First-principles data

zinc sulfide (ZnS) in Cmcm, No. 63 by mBEEF -> harmonic average of the effective mass of holes over crystal directions 0.447 m0 [experiment: ZnS (phase not stated): hole mass = 0.59 m_e]
C2H9N4O4Bi in Cc, No. 9 by rVV10 -> ΔHf -0.6 eV per atom